Calculated properties

Formula, Symmetry, Case, Method, Remark, Result
B_i near the a-Al2O3/a-InGaZn4O7 interface, -, "1.2 Å into the amorphous InGaZn4O7 from interface 1, bonded to 3 O at charge +3, bonded to 3 O at charge +1", DFT (r2SCAN), one site in one model; includes a wider rearrangement of the stack; not converged with the cell's size; its depth differs with its charge; the same calculation in HSE06 missed its lab check, effective correlation energy U (charge +2) -2.96 eV
gas-phase proton-transfer reaction SnHCl3 + H2 → SnH2Cl2 + HCl, -, -, PBE0-D3(BJ)//ωB97X-D3(BJ), -, reaction enthalpy at 298 K 64.7 kJ/mol
AlN(0001) with 75% OH and 25% H2O on the top-layer Al sites, -, "C atom (in C2H3O2; bonded to 3 H and C) of reacted acetic acid (split into C2H3O2 (on Al) and H (on O)), coverage 1.00 per nm²", r2SCAN ΔSCF on r2SCAN+rVV10 geometries, "not checked against measurements; the slab has an unscreened polarization field; the surface is metastable, as it has a lower form; other products may be lower", core-level C 1s binding-energy shift (relative to C bonded to 3 H and C in gaseous AcOH) -1.50 eV; initial-state part of the C 1s shift (relative to C bonded to 3 H and C in gaseous AcOH) -0.26 eV; final-state (screening) part of the C 1s shift (relative to C bonded to 3 H and C in gaseous AcOH) -1.24 eV
Pd_4 on clean GaAs(110), -, lowest flat-lying form, r2SCAN+rVV10, an atom lies within the surface; the flat form isn't level, shortest Pd-Pd distance within the cluster 2.73 Å; shortest distance to a surface Ga atom 2.39 Å; net Bader charge on the cluster -0.90 e; net Hirshfeld spin moment on the cluster 0.0 μB; adhesion energy against the free cluster frozen in this shape (positive if bound) 11.65 eV
the reaction HI* → H* + I* on Ru(0001) precovered with 11.8 O per nm², -, 1.02 nm² cell, rev-vdW-DF2, not checked against measurements, reaction energy (each species adsorbed separately) -0.77 eV
monoclinic gallium oxide, -, "defect pair of a F-on-O substitution and the Ga vacancy (FO–VGa), on the Ga site with 4 O neighbours at a mean 1.84 Å and the O site with 3 Ga neighbours at a mean 1.91 Å, net spin 3 μB at charge +1 and 2 μB at charge 0, in a metastable form at charge +1", hybrid DFT (HSE06), -, transition level above valence band (+1/0) 0.56 eV; transition level below conduction band (+1/0) 3.64 eV
single quintuple layer of GaInSe3 in the α-In2Se3 type with Se-Ga-Se-In-Se atomic sheets from the bottom, -, "relaxed from a polar start, fourfold metal below and sixfold above", r2SCAN+rVV10, not checked against measurements, thickness between its outer atomic planes 6.47 Å; height of the middle anion above the metals' mean 0.300 Å; out-of-plane 2D polarization (positive upward) -12.43 pC/m; electrostatic potential step (vacuum above minus below) -1.404 V
amorphous In-Ga-Zn oxide (In:Ga:Zn = 5:1:6), -, "O atom (bonded to 3 In and 1 Zn at 2.00 to 2.34 Å), defect-free, quenched sample 7", r2SCAN with semicore states, such values missed their lab check; a learned potential made the glass, quadrupole coupling C_Q of ¹⁷O 3.11 MHz
tungsten mononitride, "Pm-3m, #221", Os_i migration, optB86b-vdW on r2SCAN geometries, "not checked against measurements; a lower, disordered structure isn't counted; a lower resting form isn't counted; a lower path may be missing", "migration barrier (in all three dimensions) 5.05 eV; solution energy at the highest saddle (against bulk Os) 7.24 eV; migration barrier as a true interstitial, never resting on a host atom's site 7.37 eV"
SiO2/4H-SiC stack with (0001) and (000-1) interfaces, -, C atom (bonded to 1 H at 1.08 Å and 3 Si at 1.86 to 1.87 Å; bonded to the added H; 3.9 Å into the 4H-SiC from the interface at the Si face (0001) of 4H-SiC) at a Si vacancy with added 3 H (charge 0; spin moment 1 μB; 3.1 Å into the 4H-SiC from the interface at the Si face (0001) of 4H-SiC) in a stack, PBEsol ΔSCF on HSE06 geometries, atoms' shifts narrowly missed their lab check; one small model of the interface; the mean of any spin-split line, core-level C 1s binding-energy shift (relative to the mean line inside the 4H-SiC without the defect) -0.06 eV
Sc in place of one Ir atom 3.8 Å below the Ir(100) surface, -, -, r2SCAN+rVV10 on rescaled rev-vdW-DF2 geometries, "the same calculation in rev-vdW-DF2 missed its lab check on pure metals; the real surface reconstructs, unlike this one", "substitution energy (Sc taken from solid Sc, Ir returned to solid Ir) -2.08 eV"
"monoclinic HfO2(-111), bare before 3.1 nm⁻² of HF was added", -, "recoil ejection of HfF from the surface, kick along the outward normal to the group HfF as a whole, which has 5 Hf-O bonds to the surface and whose Hf lies 2.23 Å below the highest atom, 1.31 nm² cell at 0 K, one trajectory after a recoil of 25.49 eV", r2SCAN molecular dynamics, -, angle of its flight from the normal (as the HfFO2 comes clear) 38 degrees; kinetic energy of its lateral motion (as the HfFO2 comes clear) 1.14 eV; kinetic energy of its rotation and vibration (as the HfFO2 comes clear) 1.50 eV; kinetic energy of the slab (as the HfFO2 comes clear) 3.78 eV; largest displacement in the slab (as the HfFO2 comes clear) 2.25 Å
AlP (F-43m) with Be on 6.25% of the Al sites (1.5×10²¹ cm⁻³), -, "periodic array of neutral dopants, at the undoped r2SCAN lattice, no spin-orbit coupling", TASK on r2SCAN geometries, not checked against measurements, "band velocity relative to the undoped band's (corrected for the array's band folding, at the Fermi surface) 1.01; spectral weight kept by the unfolded band (at the Fermi surface) 90 %; share of the band on Be (at the Fermi surface) 2.2 %; share of the band on the replaced atom before doping (at the Fermi surface) 1.0 %"
amorphous In-Ga oxide (In:Ga = 1:2), -, "In atom (with a share of the trapped electrons; neighbours O at 2.12, 2.18, 2.20 and 2.26 Å; nearest metal In at 2.92 Å; 3.71 Å from the defect) at interstitial H (charge -1; as a hydroxyl; nearest metals In at 2.5 Å, In at 2.5 Å, In at 2.5 Å, Ga at 2.9 Å and Ga at 3.1 Å)", HSE06 on r2SCAN geometries, "such values missed their lab check, which had only other elements; a learned potential made the glass; metals trap two of the electrons, and in HSE06 such forms are almost never as stable as charge +1; includes a lasting rearrangement of the glass", quadrupole coupling C_Q of ¹¹⁵In -209 MHz; field-gradient asymmetry η 0.77
the aqueous reaction H2O + H12OSi6 (SMILES O[SiH]1[SiH2][SiH2][SiH2][SiH2][SiH2]1) → SiH(OH)2(SiH2SiH2SiH2SiH2SiH3), -, "undissociated molecules at 1 mol/L in pure water, no explicit solvent", ωB97M-V/C-PCM//B3LYP-D4, checked against only a few measurements, Gibbs energy of reaction at 25 °C -76.7 kJ/mol
otherwise clean germanium (001)-(2×1) surface, -, "reaction CH2CH(CH3)2* → H* + CH2C(CH3)2(g) (β-hydride elimination; the group's β H atom goes to a surface Ge atom that is two bonds from its site) at the two atoms of one dimer (Ge-CH2CH(CH3)2 and Ge-H), 2.56 nm² cell", RPBE//r2SCAN+rVV10, not checked against measurements, "reaction energy (to the separated products) 0.85 eV; reaction energy (to the adsorbed products, before desorption) 0.84 eV; desorption energy of the gaseous product 0.01 eV"
AgBiP2Se6 monolayer with the CuInP2S6 prototype structure, -, uniform polarization reversal at fixed lattice, HSE06 on r2SCAN+rVV10 geometries, not checked against measurements; not at this method's own saddle, switching barrier 5.43 meV per 10-atom cell
the reaction H2O2* + O* → OOH* + OH* on Mo(110) precovered with 10.7 O per nm², -, 1.12 nm² cell, harmonic transition-state theory on optB88-vdW//rev-vdW-DF2, "the same calculation in rev-vdW-DF2 missed its lab check on clean surfaces' barriers; a bond is so stretched that an adsorbate may be little more than its pieces; a pose with a barely broken bond is lower; includes a transfer of charge that depends on the cell, and is probably overstated; an adsorbed state may be short-lived; the layer has a lower arrangement that the search missed; the layer rearranges into a higher form than its reference, and a lower one may exist; only an estimate, as no saddle converged", "log10 of the backward rate constant in s⁻¹ (300 °C, per site at unit coverages) 2.8"
"amorphous mixed oxide of indium, gallium and zinc in the atomic proportions 2:3:1", -, "O atom (bonded to 1 In and 2 Ga; 3.71 Å from the defect) at an O vacancy (charge +2; the missing O was bonded to 1 In and 2 Ga; nearest metals In at 2.0 Å, Ga at 2.3 Å, Ga at 2.5 Å, Ga at 3.5 Å and Ga at 3.7 Å)", LAK on r2SCAN geometries, such values missed their lab check; a learned potential made the glass; includes a lasting rearrangement of the glass, quadrupole coupling C_Q of ¹⁷O 4.79 MHz
"amorphous mixed oxide of indium, gallium and zinc in the atomic proportions 5:1:3", -, "In atom (bonded to 6 O; 3.94 Å from the defect) at an O vacancy with one H 3.0 Å away (charge -1; as H on metal; the missing O was bonded to 1 Ga and 2 Zn; the metals nearest to the vacant site are Ga at 1.6 Å, Zn at 1.7 Å, Zn at 2.0 Å, Zn at 3.0 Å and Zn at 3.2 Å)", DFT (r2SCAN), "such values missed their lab check, which had only other elements; a learned potential made the glass; it may ionize in a larger cell; metals trap two of the electrons, and in HSE06 such forms are almost never as stable as charge +1; the sign means little, as η is near 1", quadrupole coupling C_Q of ¹¹⁵In 196 MHz; field-gradient asymmetry η 0.91
(101) surface of α-cristobalite SiO2 with 4.9 Q³ silanols/nm², -, "band of the bend of OH bonded to Si (mixed with the Si-O stretch of OH bonded to Si; the higher in wavenumber of 2 such; 2 modes per cell) at the reacting site after the step Hf-O-H* + HfCl4 → Hf-O-HfCl3* + HCl (earlier: HfCl4 binds at O-H and loses Cl as HCl, then H2O replaces the grafted group's Cl with OH, releasing HCl (three times)), 1.6 nm² cell", rev-vdW-DF2, not checked against measurements; the product may have lower forms, "infrared intensity (per cell, field normal to the surface) 250 km/mol"
In-Ga-O in the amorphous phase (In:Ga at. ratio 2:1), -, metal with a share of the trapped electrons at interstitial H (charge -1; with two electrons trapped on metals), HSE06 ΔSCF on r2SCAN geometries, "not checked against measurements; a learned potential made the glass; without the cell's charged background, about 0.2 eV higher per unit of positive charge; some sites may ionize in a larger cell; some sites aren't minima in HSE06; some sites include a lasting rearrangement of the glass; most sites are probably less stable than at charge +1", "core-level In 3d binding-energy shift (relative to its element's mean in the defect-free film, mean over 48 sites where that is In) -0.49 eV; core-level In 3d binding-energy shift (relative to its element's mean in the defect-free film, lowest of 48 sites where that is In) -1.34 eV; core-level In 3d binding-energy shift (relative to its element's mean in the defect-free film, highest of 48 sites where that is In) 0.10 eV; core-level In 3d binding-energy shift (relative to its element's mean in the defect-free film, mean over the 8 sites where it's bonded to 3 O) -0.61 eV; core-level In 3d binding-energy shift (relative to its element's mean in the defect-free film, mean over the 27 sites where it's bonded to 4 O) -0.47 eV; core-level In 3d binding-energy shift (relative to its element's mean in the defect-free film, mean over the 12 sites where it's bonded to 5 O) -0.44 eV"
magnesium aluminate(3 1 1) surface, "Fd-3m, #227", "spinel structure, 14.6 Å slab, relaxed in the 1×1 cell, a cut that shares one atomic plane's atoms between the two sides, with O outermost on both sides, on one of the slab's two faces, for the O atom 0.92 Å below the outermost atom", DFT (r2SCAN), may depend on the slab's thickness, outward displacement from the bulk site 0.09 Å; lateral displacement from the bulk site 0.26 Å; Bader charge -1.65 e; shortest O-Al distance 1.821 Å
amorphous SiOCN with 11% H (modelled as Si40O40N18C10H14), -, "reaction Si-N + HBr → Si-Br + H-N of one molecule with one Si-N bond, at one 1.75 Å bond picked for a low transition state and for a low product, with the attacked Si bonded to 2 O and 2 N, and the leaving N to 3 Si at angles of 125° and 126° to the bond", r2SCAN on r2SCAN+rVV10 geometries, "barely checked against measurements; the glass is a bond-switching model; probably about 0.2 eV too low, to judge by coupled cluster on molecules; the highest of 2 saddles", transition-state energy (relative to the free gas and the empty glass) 0.63 eV; activation barrier (from the molecule's lowest state beside the bond) 0.91 eV